First-principles data

1. hydroxylated α-cristobalite SiO<sub>2</sub>(101) (single silanols, 4.9 OH/nm²), C atom (in a molecule with no bond to the surface; bonded to 3 H and N; one of 8 alike) of intact adsorbed Sn(NMe2)4, surface concentration Γ = 0.61 nm⁻²: HSE06 ΔSCF on r2SCAN+rVV10 geometries (remark: its lab check passed, but had no case like this) C 1s XPS binding energy referred to the vacuum level of the surface before adsorption and calibrated to a single measured peak 291.71 eV